Calculated properties

r²SCAN with HSE06 band edges predicts that YIn3 on Ge(110) (remark: this method failed its lab check) has an electron barrier of 0.51 eV and a hole barrier of 0.14 eV.